Computed values

With optB88-vdW//rev-vdW-DF2, we obtain for the reaction Ru(PhEt)(chd)* → Ru(chd)* + PhEt* on Ru(0001) precovered with 1.3 PhEt per nm² (1.59 nm² cell, PhEt: ethylbenzene, chd: 1,3-cyclohexadiene) (remark: the same calculation in rev-vdW-DF2 missed its lab check on clean surfaces' barriers; any barrier to entering the layer is left out; the saddle is mainly another motion than the bond's breaking) a transition-state energy referenced to the vapour-phase reactant of -0.31 eV.